| Formula | Symmetry | Case | Theory | Share of the heat-carrying phonons' scattering that is by four-phonon collisions at 300 K by the Boltzmann equation in r2SCAN [%] | Free path beyond which half of the heat is carried at 300 K by the Boltzmann equation in r2SCAN [nm] |
|---|---|---|---|---|---|
| calcium manganese oxide Ca₅MnO₆ | C2/m | temperature: 300 | r²SCAN | 19.8 | 31.7 |